According to RPBE//rev-vdW-DF2, the reaction MoO2Br2* → MoOBr2* + O* on Mo(110) precovered with 10.7 NH per nm² (1.12 nm² cell) (remark: the barrier may be far too high, as the path may not begin at the reactant's lowest pose; the layer rearranges into a higher form than its reference, and a lower one may exist) has a saddle-point energy with respect to the gaseous reactant of 0.25 eV and a transition-state energy relative to that on the clean surface, both referenced to the gas phase of 3.22 eV.